Simulation summary

Calculations on RuO$_4$ (ruthenium tetroxide) (C2/c, #15) with r²SCAN+rVV10 yield a calculated band-gap energy of 2.57 eV.
Calculations on cobalt gallium germanide (Co$_6$Ga$_5$Ge) (Cmmm, #65) (nonmagnetic calculation) with PBEsol yield a calculated band-gap energy of 0.00 eV.
Calculations on Pt3Al5 (Cmmm) (on the lattice of Pt3Cu5) with OFR2 yield a calculated band-gap energy of 0.00 eV.
With HSE06+D3, we obtain for Zn$_3$SiS$_2$F$_6$ (P-3m1, #164) a calculated band-gap energy of 4.75 eV.
Calculations on Cu$_2$HgSnS$_2$Se$_2$ (Ama2, #40) with r2SCAN yield a calculated band-gap energy of 0.00 eV.
With HSE06, we obtain for lanthanum palladium tin silicide (La$_2$Pd$_4$Sn$_3$Si) (P-4m2, #115) a calculated band-gap energy of 0.00 eV.
Calculations on tantalum niobium cobalt phosphide (TaNb$_3$Co$_4$P$_4$) (Pm, #6) ([100]–[001] shear strain: +6.75%) with PBEsol yield a calculated band-gap energy of 0.00 eV.
Calculations on cesium magnesium lead phosphide (Cs$_2$MgPbP$_2$) (P-4m2, #115) with HSE06 yield a calculated band-gap energy of 0.00 eV.